Calculated properties

hydroxylated α-cristobalite SiO₂(101) (single silanols, 4.9 OH/nm²), C atom (bonded to 3 H and Al; C-Al 1.96 Å) of intact adsorbed AlMe3, coverage 0.61 per nm² by r²SCAN+rVV10 -> shortest C-H bond distance 1.09 Å, maximum bond distance r_max(C–H) 1.10 Å, perpendicular height above the outermost heavy atom of the adsorbate-free substrate 3.0 Å